{"formula": "orthorhombic HfTa2P", "sg": "Cmcm, no. 63", "case": "He(i)", "xc": "DFT (r2SCAN)", "remark": "in a cell of 24 atoms", "binding energy of a single interstitial He atom [eV]": -3.70, "relaxation volume Ω_rel of an interstitial helium atom [Å³]": 5.1}
{"formula": "orthorhombic Sc3GeS2", "sg": "Immm, no. 71", "case": "He(i)", "xc": "DFT (r2SCAN)", "binding energy of a single interstitial He atom [eV]": -2.34, "relaxation volume Ω_rel of an interstitial helium atom [Å³]": 9.8, "change in total cell magnetisation on addition of one helium atom [Bohr magnetons]": 0.00}
{"formula": "cubic YScCu4", "sg": "F-43m, no. 216", "case": "He(i)", "xc": "DFT (r2SCAN)", "remark": "in a cell of 24 atoms", "binding energy of a single interstitial He atom [eV]": -2.27, "relaxation volume Ω_rel of an interstitial helium atom [Å³]": 9.1}
{"formula": "rhombohedral Sc6Ni15Si7", "sg": "R-3m, no. 166", "case": "He(i)", "xc": "DFT (r2SCAN)", "binding energy of a single interstitial He atom [eV]": -1.70, "relaxation volume Ω_rel of an interstitial helium atom [Å³]": 2.5, "change in total cell magnetisation on addition of one helium atom [Bohr magnetons]": 0.00}
{"formula": "orthorhombic zirconium dioxide", "sg": "Pnma, no. 62", "case": "He(i)", "xc": "DFT (r2SCAN)", "binding energy of a single interstitial He atom [eV]": -0.40, "relaxation volume Ω_rel of an interstitial helium atom [Å³]": 1.8, "change in total cell magnetisation on addition of one helium atom [Bohr magnetons]": 0.00}
{"formula": "orthorhombic CaPd2O5", "sg": "Cmcm, no. 63", "case": "He(i)", "xc": "DFT (r2SCAN)", "remark": "in a cell of 32 atoms", "binding energy of a single interstitial He atom [eV]": -0.85, "relaxation volume Ω_rel of an interstitial helium atom [Å³]": 7.5}
{"formula": "rhombohedral NaZr6C2", "sg": "R-3m, no. 166", "case": "He(i)", "xc": "DFT (r2SCAN)", "binding energy of a single interstitial He atom [eV]": -0.88, "relaxation volume Ω_rel of an interstitial helium atom [Å³]": 9.8, "change in total cell magnetisation on addition of one helium atom [Bohr magnetons]": -0.48}
{"formula": "tetragonal Sc4P3", "sg": "I4/mmm, no. 139", "case": "He(i)", "xc": "DFT (r2SCAN)", "binding energy of a single interstitial He atom [eV]": -1.07, "relaxation volume Ω_rel of an interstitial helium atom [Å³]": 2.4, "change in total cell magnetisation on addition of one helium atom [Bohr magnetons]": 0.00}